Calculated properties

Task: estimate the optB88-vdW//rev-vdW-DF2 result for the bond scission of adsorbed CH2 that gives CH* and H* on ruthenium (10-11) (remark: the same calculation in rev-vdW-DF2 missed its lab check).
Answer: E_TS − E_IS, with the adsorbed reactant as initial state 0.16 eV

Q: What does optB88-vdW//rev-vdW-DF2 give for the reaction CH2NH2* → CHNH2* + H* on W(110) (remark: the same calculation in rev-vdW-DF2 missed its lab check)?
A: The E_TS − E_IS, with the adsorbed reactant as initial state is 0.56 eV.

Task: estimate the optB88-vdW//rev-vdW-DF2 result for Ti(NH2)Br4* → Ti(NH)Br4* + H* on N/Ti-terminated TiN(100) (remark: the same calculation in rev-vdW-DF2 missed its lab check).
Answer: E_TS − E_IS, with the adsorbed reactant as initial state 1.32 eV

Task: estimate the optB88-vdW//rev-vdW-DF2 result for dissociation of adsorbed SiI3N(CH3)2 into SiI2N(CH3)2* and I* on Si-terminated t-MoSi2(112) (tetragonal) (remark: the same calculation in rev-vdW-DF2 missed its lab check).
Answer: E_TS − E_IS, with the adsorbed reactant as initial state 0.19 eV and E_TS − E(gas-phase reactant) -1.09 eV

Q: What does RPBE//rev-vdW-DF2 give for AlCl3* → AlCl2* + Cl* on Al/Sc-terminated Al3Sc(111)?
A: The E_TS − E_IS, with the adsorbed reactant as initial state is 0.12 eV and the E_TS − E(gas-phase reactant) is -0.78 eV.

Q: What does r2SCAN+rVV10//rev-vdW-DF2 give for the surface reaction AlH2Cl* → AlHCl* + H* on the Al-terminated γ-TiAl(110) surface (remark: the same calculation in rev-vdW-DF2 missed its lab check; a bond is so stretched that an adsorbate may be little more than its pieces; the slab's lower magnetic state isn't used)?
A: The E_TS − E_IS, with the adsorbed reactant as initial state is 0.14 eV.

Q: What does optB88-vdW//rev-vdW-DF2 give for dissociation of adsorbed CHNH into CNH* and H* on Al-terminated RuAl(100) (remark: the same calculation in rev-vdW-DF2 missed its lab check)?
A: The E_TS − E_IS, with the adsorbed reactant as initial state is 1.10 eV.

Task: estimate the r2SCAN+rVV10//rev-vdW-DF2 result for I loss from SiIN(CH3)2* to give SiN(CH3)2* and I* on Si-terminated C49-TiSi2(021) (a axis shortest, b axis longest) (remark: the same calculation in rev-vdW-DF2 missed its lab check).
Answer: E_TS − E_IS, with the adsorbed reactant as initial state 0.31 eV

Task: estimate the optB88-vdW//rev-vdW-DF2 result for the conversion of Ta(NH3)Br3* to Ta(HBr)(NH2)Br2* on N-terminated ε-TaN(10-11) (remark: the same calculation in rev-vdW-DF2 missed its lab check; only an estimate, as no saddle converged).
Answer: E_TS − E_IS, with the adsorbed reactant as initial state 1.93 eV

Q: What does rev-vdW-DF2 give for the reaction CNC(CH3)NC* → CNC(CH2)NC* + H* on Rh(111) (remark: this method missed its lab check)?
A: The E_TS − E_IS, with the adsorbed reactant as initial state is 1.54 eV.

Q: What does r2SCAN+rVV10//rev-vdW-DF2 give for the reaction CpH* → (Cp)* + H* on Si-terminated ZrSi2(021) (axes c < a < b) (remark: the same calculation in rev-vdW-DF2 missed its lab check)?
A: The E_TS − E_IS, with the adsorbed reactant as initial state is 1.12 eV and the E_TS − E(gas-phase reactant) is -0.60 eV.

Q: What does r2SCAN+rVV10//rev-vdW-DF2 give for the reaction acac* → CH3CCHC(CH3)O* + O* on Si-terminated CoSi2(111) (acac: acetylacetonate) (remark: the same calculation in rev-vdW-DF2 missed its lab check)?
A: The E_TS − E_IS, with the adsorbed reactant as initial state is 0.36 eV.

Task: estimate the RPBE//rev-vdW-DF2 result for the reaction Mo(NH3)(OH)* → MoO(NH3)* + H* on Mo/N-terminated β-Mo2N(001).
Answer: E_TS − E_IS, with the adsorbed reactant as initial state 0.93 eV

Task: estimate the RPBE//rev-vdW-DF2 result for the CHCHCHC(C)C* fragmentation step giving CHCHCH* + CCC* on a NiSi(111) slab with an Ni/Si mixed termination.
Answer: E_TS − E_IS, with the adsorbed reactant as initial state 0.91 eV

Q: What does RPBE//rev-vdW-DF2 give for the reaction SiF3N(CH3)2* → SiF2N(CH3)2* + F* on Si-terminated tetragonal WSi2(112) (remark: the saddle has no imaginary mode on a rigid slab; the reactant is unbound in this method, so this means little)?
A: The E_TS − E_IS, with the adsorbed reactant as initial state is 0.74 eV.

Task: estimate the r2SCAN+rVV10//rev-vdW-DF2 result for the reaction Ru(chd)(CO)3* → Ru(CO)3* + chd* on Ru/Si-terminated CsCl-type RuSi(110) (chd: 1,3-cyclohexadiene) (remark: the same calculation in rev-vdW-DF2 missed its lab check; the path may rise further; only an estimate, as no saddle converged).
Answer: E_TS − E_IS, with the adsorbed reactant as initial state 0.15 eV and E_TS − E(gas-phase reactant) -0.61 eV

Task: estimate the rev-vdW-DF2 result for the reaction AlH3(N(CH3)3)* → AlH2(N(CH3)3)* + H* on Al-terminated θ-CuAl2(001) precovered with 2.2 acac per nm² (1.83 nm² cell, acac: acetylacetonate) (remark: this method missed its lab check on clean surfaces' barriers; the surface itself rearranges; the layer rearranges into a higher form than its reference, and a lower one may exist; the layer has a lower arrangement that the search missed; the barrier may be too high, as the path starts above the reactants' lowest state).
Answer: E_TS − E_IS, with the adsorbed reactant as initial state 1.25 eV

Task: estimate the rev-vdW-DF2 result for the bond scission of adsorbed SiH2F2 that gives SiHF2* and H* on molybdenum (110) (remark: this method missed its lab check; it probably has a faster way to split).
Answer: E_TS − E_IS, with the adsorbed reactant as initial state 0.02 eV and E_TS − E(gas-phase reactant) -2.07 eV

Task: estimate the rev-vdW-DF2 result for the reaction CH3C(C)NC* → CH3CC* + CN* on Al/Co-terminated CoAl(110) (remark: this method missed its lab check; the program warned about an electronic state).
Answer: E_TS − E_IS, with the adsorbed reactant as initial state 0.79 eV

Task: estimate the rev-vdW-DF2 result for the bond scission of adsorbed CH3C(CH3)OH that gives CH3C(CH3)O* and H* on nickel (111) (remark: this method missed its lab check).
Answer: E_TS − E_IS, with the adsorbed reactant as initial state 0.66 eV

Task: estimate the rev-vdW-DF2 result for bond scission in SiBrCl* yielding SiBr* + Cl* on Si-terminated TiSi(210) (axes chosen so that b < c < a) (remark: this method missed its lab check).
Answer: E_TS − E_IS, with the adsorbed reactant as initial state 0.15 eV

Q: What does optB88-vdW//rev-vdW-DF2 give for CH2NH* → CH2N* + H* on Al/Ir-terminated IrAl(110) (remark: the same calculation in rev-vdW-DF2 missed its lab check)?
A: The E_TS − E_IS, with the adsorbed reactant as initial state is 1.18 eV and the E_TS − E(gas-phase reactant) is -0.41 eV.

Task: estimate the optB88-vdW//rev-vdW-DF2 result for the reaction CHCHC* → C2H2* + C* on Pt(111) (remark: the same calculation in rev-vdW-DF2 missed its lab check).
Answer: E_TS − E_IS, with the adsorbed reactant as initial state 1.28 eV

Task: estimate the RPBE//rev-vdW-DF2 result for the conversion of cyclo[C(CH2CH3)(SiCl2)CHCHCHCH]* to cyclo[C(CH2CH3)(SiCl)CHCHCHCH]* + Cl* over IrSi(011) (Si-terminated, axes chosen so that b < a < c).
Answer: E_TS − E_IS, with the adsorbed reactant as initial state 0.32 eV